Simulation summary

HSE06 predicts that the nitrogen–fluorine complex (N<sub>O</sub>–F<sub>i</sub>) in low quartz (silica) (charge -1, spin 1/2, about C1 symmetry, nucleus: O with 2 Si at 1.61 to 1.62 Å, 2.8 Å from the atom with the most spin) has an isotropic ¹⁷O hyperfine coupling a of -3.49 MHz, an axial ¹⁷O hyperfine coupling b (A∥ = a + 2b) of -3.24 MHz, a quadrupole coupling eQVzz/h of ¹⁷O of -5.67 MHz, a field-gradient asymmetry η of 0.17, a net spin on the atom (in its Voronoi cell) of 0.015 electrons and a net s spin on the atom (in its PAW sphere) of 0.001 electrons. PBEsol on HSE06 geometries predicts that hafnium-site silicon (Si<sub>Hf</sub>) in HfO<sub>2</sub> (hafnium oxide) (space group Pca2<sub>1</sub>) (charge -1, spin 1/2, about C1 symmetry, nucleus: O with 1 Si at 1.71 Å and 2 Hf at 2.11 to 2.23 Å, 1.71 Å from the atom with the most spin) (remark: the electron may be partly the host's own) has an isotropic ¹⁷O hyperfine coupling a of -49.6 MHz, an axial ¹⁷O hyperfine coupling b (A∥ = a + 2b) of -7.09 MHz, a quadrupole coupling eQVzz/h of ¹⁷O of 3.07 MHz and a net spin on the atom (in its Voronoi cell) of 0.049 electrons. HSE06 predicts that oxygen-site carbon (C<sub>O</sub>) in α-alumina (charge 0, spin 1, about C2 symmetry, nucleus: O with 4 Al at 1.85 to 1.98 Å, 2.72 Å from the atom with the most spin, mean of 2 alike) has an isotropic ¹⁷O hyperfine coupling a of -5.31 MHz, an axial ¹⁷O hyperfine coupling b (A∥ = a + 2b) of -2.68 MHz, a quadrupole coupling eQVzz/h of ¹⁷O of 2.58 MHz, a field-gradient asymmetry η of 0.33, a net spin on the atom (in its Voronoi cell) of 0.030 electrons and a net s spin on the atom (in its PAW sphere) of 0.001 electrons. HSE06 predicts that zirconium-site titanium (Ti<sub>Zr</sub>) in monoclinic zirconia (charge +2, spin 1, about C1 symmetry, nucleus: O with 1 Ti at 2.11 Å and 2 Zr at 2.27 to 2.33 Å, with the most spin) (remark: a lower, rearranged state exists) has an isotropic ¹⁷O hyperfine coupling a of -23.8 MHz, an axial ¹⁷O hyperfine coupling b (A∥ = a + 2b) of -62.4 MHz, a quadrupole coupling eQVzz/h of ¹⁷O of -14.0 MHz, a field-gradient asymmetry η of 0.27, a net spin on the atom (in its Voronoi cell) of 0.850 electrons and a net s spin on the atom (in its PAW sphere) of 0.012 electrons.